Q: What does the RPA on a reaction (on r²SCAN's orbitals, with some energies from r²SCAN+rVV10) give for AgSbS (space group #62) (remark: with the correction of another form of a product)?
A: The RPA-calculated energy liberated on incorporation of O$_{2}$ is 5.62 eV per molecule.

Q: What does the RPA on a reaction (on r²SCAN's orbitals) give for AgCuGa$_{2}$Te$_{2}$Se$_{2}$ (space group #5)?
A: The RPA-calculated energy liberated on incorporation of O$_{2}$ is 5.88 eV per molecule.